Calculated properties

According to HSE06 hybrid DFT, a Si dangling bond (backed by two Ge and one Si) with added S near the interface of HfO2/SiO2 on Si0.75Ge0.25(001) strained to Si (in Si0.75Ge0.25, 0.6 Å from interface 4 (lower (001) face of Si0.75Ge0.25, against SiO2)) (remark: one site in one model; one charge is only metastable; a lower structure may be missing; the passivant also bonds to other atoms; this method missed its lab check) has a +1/-1 CTL relative to the Si0.75Ge0.25 VBM of -0.13 eV and a 0/-1 CTL relative to the Si0.75Ge0.25 VBM of -0.50 eV. According to HISS, interstitial H near the interface of SiO2 on Si0.75Ge0.25(110) strained to Si (5.2 Å into the amorphous SiO2 from interface 2, bonded to 1 O at charge +1, bonded to 1 Si at charge -1) (remark: one site in one model; one charge is only metastable; its depth differs with its charge; the same calculation in HSE06 missed its lab check) has a +1/0 CTL relative to the Si0.75Ge0.25 VBM of 1.82 eV and a +1/-1 CTL relative to the Si0.75Ge0.25 VBM of 1.25 eV. At the r2SCAN meta-GGA level, H_i near the pseudomorphic Si0.75Ge0.25/Si(001) interface (Si0.75Ge0.25 side of interface 1, 8.3 Å in, coordinated by 2 Si when charged +1 and by 1 Si when charged -1) (remark: one site in one model; the same calculation in HSE06 missed its lab check) shows a +1/-1 CTL relative to the Si0.75Ge0.25 VBM of 0.25 eV.